DFT results

PBE run on K₂TaNbO₆ (potassium tantalum niobium oxide) (Amm2, no. 38) finished: electron band mass = 0.47 mₑ
PBEsol run on NaAg₃I₄ (sodium silver iodide) (P4̄3m, no. 215), +0.75% biaxial strain parallel to (001) finished: electron band mass = 0.21 mₑ
PBEsol run on cesium hexachlorohafnate (Cs₂HfCl₆) (Fm3̄m, no. 225), +1.5% biaxial strain parallel to (110) (remark: doubtful) finished: electron band mass = 1.87 mₑ
r2SCAN+D3(BJ)-ATM run on ZrHf₃S₅Se₃ (Cm, no. 8), +1% biaxial strain parallel to (100) finished: electron band mass = 0.63 mₑ
PBEsol run on orthorhombic tridymite (silicon dioxide) (C222₁, no. 20), +1% biaxial strain parallel to (001) finished: electron band mass = 0.55 mₑ; vs experimental value: SiO2 (amorphous): electron mass = 0.5 m_e (film, tunnelling effective mass, thermally grown thin oxide, Fowler-Nordheim tunnelling)
PBEsol run on YBO3 (Pm-3m) finished: electron band mass = 0.51 mₑ
WC run on Mg₃O₂S (P3̄m1, no. 164) finished: electron band mass = 0.27 mₑ
PBEsol+U run on ScCu2AlO4 (C2/m) finished: electron band mass = 0.60 mₑ
LDA run on ordered Cd₀.₅Zn₀.₅S (Cm, no. 8), +0.5% uniaxial deformation along [001] finished: electron band mass = 0.15 mₑ
PBE+D3(BJ) run on ordered MoSe₁.₅Te₀.₅ (P3m1, no. 156) finished: electron band mass = 0.52 mₑ
mBJ run on Sn₂CSiO₈ (C2, no. 5) finished: electron band mass = 0.81 mₑ
r²SCAN run on Ca2ZrTiO6 (Pmm2) (remark: doubtful) finished: electron band mass = 1.07 mₑ